Within RPBE on r²SCAN+rVV10 geometries, a short-circuited TaN(111)/Hf0.5Zr0.5O2(001)/TaN(111) capacitor with a polar Pca2_1 film and Ta-terminated electrodes (8 cation planes thick, ordered alloy, rock-salt TaN strained to fit the film, abrupt single-domain model, polarization counted from cubic fluorite, with 1/2 H added for each outermost cation at its top interface) (remark: not checked against measurements; an electrode reconstructed) is found to have a change in mean electron barrier of both interfaces on polarization reversal (P_up − P_down) of -0.33 eV and an energy difference between the two polarisation directions (upward minus downward) of -0.32 J/m2.

a shorted capacitor of polar (Pca21) Hf0.5Zr0.5O2 (001) between O-ended RuO2(100) electrodes (8 cation planes thick, ordered alloy, rutile RuO2 strained to fit the film, abrupt single-domain model, polarization counted from cubic fluorite, with 1/2 O removed and 1/2 N added for each outermost cation at its top interface) was studied in r²SCAN+rVV10 (remark: not checked against measurements; an electrode reconstructed; sensitive to spin), where its change in mean electron barrier of both interfaces on polarization reversal (P_up − P_down) equals 0.43 eV.

(111)-oriented polar orthorhombic HfO2 (space group Pca2_1) between short-circuited (0001)-oriented ruthenium electrodes (6 cation planes thick, hcp Ru strained to fit the film, abrupt single-domain model, polarization counted from cubic fluorite, with 1/2 N added for each outermost cation at its top interface) was studied in PBEsol on r²SCAN+rVV10 geometries (remark: not checked against measurements), where its change in mean electron barrier of both interfaces on polarization reversal (P_up − P_down) equals -0.05 eV and its energy difference between the two polarisation directions (upward minus downward) equals -0.42 J/m2.

Within r²SCAN+rVV10, a short-circuited TiN(111)/Hf0.5Zr0.5O2(001)/TiN(111) capacitor with a polar Pca2_1 film and N-terminated electrodes (8 cation planes thick, ordered alloy, rock-salt TiN strained to fit the film, abrupt single-domain model, polarization counted from cubic fluorite, with 1 O added for each outermost cation at its top interface) (remark: not checked against measurements; an electrode reconstructed; sensitive to spin) is found to have a change in mean electron barrier of both interfaces on polarization reversal (P_up − P_down) of -1.89 eV.

Within LDA on r²SCAN+rVV10 geometries, a capacitor at V = 0 (film: wurtzite Al0.67Sc0.33N (0001), both electrodes: TiN (111) with Ti termination) (8 cation planes thick, ordered alloy with zigzag chains of the rarer cation, rock-salt TiN strained to fit the film, single domain, with 1/3 O added for each outermost cation at its top interface) (remark: not checked against measurements; the electrode is strained by up to 5.6%; an interface reacted; sensitive to spin; carriers spilled into the film in r2SCAN+rVV10, so barriers and fields reflect a pinned band edge, not the interface) is found to have a change in mean electron barrier of both interfaces on polarization reversal (P_up − P_down) of 0.26 eV.